| formula | system | functional | remark | result |
|---|---|---|---|---|
| bare α-quartz SiO₂(0001) closed by siloxane bridges | etch step (*O)2SiF2 + HF(g) + NH3(g) → (*O)SiF3 + *OH + NH3(g) (HF breaking the Si-O back bond, with NH3 as the proton's relay; once the site has reacted with 2 HF), 1.44 nm² cell | rev-vdW-DF2//r²SCAN+rVV10 | r2SCAN+rVV10 missed its lab check on barriers; a barrierless path may exist; a higher saddle may lie on the way; the saddle covers only a later part of the step; the saddle covers only part of the step | reverse activation energy relative to the adsorbed products 0.08 eV |
| amorphous In-Ga-Zn-O (In:Ga:Zn = 1:1:2) | Ga atom (bonded to 4 O; 3.43 Å from the defect) at an O vacancy holding two H (charge 0; as two H on metals; the missing O was bonded to 1 Ga and 2 Zn; nearest metals Ga at 1.9 Å, Zn at 1.9 Å, Zn at 2.1 Å, Zn at 3.1 Å and Ga at 3.3 Å) | LAK on r²SCAN geometries | such values missed their lab check; a learned potential made the glass; the sign means little, as η is near 1 | ⁷¹Ga QCC (C_Q) -17.7 MHz |